crystal	space group	theory	remark	heat of formation [eV/atom]	expt.
La₂Ag₄ZnGa	R-3m, rhombohedral	DFT (PBEsol)	doubtful: it includes the strain energy of another functional's geometry	-0.2	-
Ti₅SnN₆	C2/m, monoclinic	PET-MAD-S 1.6 (machine-learned potential)	-	-1.5	-
WMo₃Se₂Te₆	Cm, monoclinic	SevenNet-l3i5 (machine-learned potential)	doubtful: it includes the strain energy of another functional's geometry	-0.3	-
B1 indium mononitride	-	DFT (PBEsol)	-	0.2	InN (P63mc): formation enthalpy = -4.8 kcal/mol (298 K)